Computed values

r2SCAN+D3(BJ) run on LiNbNCl in P-6m2 finished: theoretical E_g = 0.00 eV
PET-OMat-S (machine-learned potential) run on Mg3CuO4 in Pm-3m, -1% biaxial strain in the (001) plane finished: strain-induced change in total energy = 1.672 meV/atom, mean biaxial stress (tension positive) = -2.893 GPa
PBEsol+D3(BJ) run on NaI in P63/mmc (remark: doubtful: it includes the strain energy of another functional's geometry) finished: ΔE relative to the B1 phase = 109.6 meV/atom
BLYP run on Ni4AuCuSn2 in R-3m finished: theoretical E_g = 0.00 eV
PBEsol run on WMo3N4 in P2/m, -1.2% biaxial strain in the (010) plane finished: average volume per atom = 9.7 Å^3/atom
LDA run on IrO2, sheet (remark: without LO-TO splitting) finished: ω_max(Γ) = 590 cm⁻¹
PBEsol run on Fe4B3 in C2/c finished: average Fe-site bond length (5 nearest neighbors) = 2.109 Å
LDA (VWN) run on Sc3GaN4 in R-3m, -3.6% biaxial strain in the (0001) plane finished: theoretical lowest direct bandgap = 1.104 eV
PBE run on CuPt-ordered Ga2PAs, +1.5% biaxial strain in the (0001) plane finished: minimum optical phonon frequency ω_min at the Γ point (imaginary modes negative) = 69.79 cm⁻¹
PBEsol run on In3P2As in Cc, +1% uniaxial strain along [001] finished: first-shell In bond distance (max.) = 2.629 Å, mean ε_trans = -0.280 %
PBEsol+D3 run on SnSi6C7 in R3m finished: conduction-band effective mass = 0.40 m_e
GW (G0W0 from PBEsol) run on SrTiO3 in Amm2, -1% biaxial strain in the (010) plane finished: theoretical lowest direct bandgap = 4.094 eV [lab value: unstrained SrTiO3 (Pm-3m): smallest direct gap 3.74 eV (photoelectrolysis quantum efficiency)]